titanium tin oxide Ti2SnO6 (P-31m), (21-31) surface
functional: DFT-r2SCAN
γ_surf: 1.13 J/m²

GeClF (P213), (110) surface
functional: DFT-r2SCAN
γ_surf: 0.02 J/m²

NbCoPb (F-43m), (111) surface, no spin
functional: DFT-r2SCAN
remark: may be polar
γ_surf: 1.93 J/m²

thallium gold sulfide TlAuS (C2/m), (11-1) surface
functional: DFT-r2SCAN
γ_surf: 0.20 J/m²

IrSiP (Pmn2_1), (100) surface
functional: DFT-r2SCAN
γ_surf: 1.83 J/m²

bismuth titanium fluoride Bi8TiF6 (C2/m), (110) surface
functional: DFT-r2SCAN
γ_surf: 0.13 J/m²

Lu-Zr-Hg-In compound LuZrHgIn5 (P4/mmm), (113) surface
functional: DFT-r2SCAN
γ_surf: 0.76 J/m²

palladium platinum selenide PdPtSe2 (Pmmm), (010) surface
functional: DFT-r2SCAN
γ_surf: 0.61 J/m²

Cr5C4N (Amm2), (053) surface, no spin
functional: DFT-PBEsol
γ_surf: 3.98 J/m²

lithium thorium antimonide LiThSb2 (P4/nmm), (001) surface
functional: r²SCAN+rVV10
γ_surf: 0.99 J/m²

Pb6ZrO8 (I4/mmm), (001) surface
functional: DFT-r2SCAN
γ_surf: 0.06 J/m²

Pt-Be compound PtBe2 (I4/mmm), (001) surface
functional: DFT-r2SCAN
γ_surf: 1.49 J/m²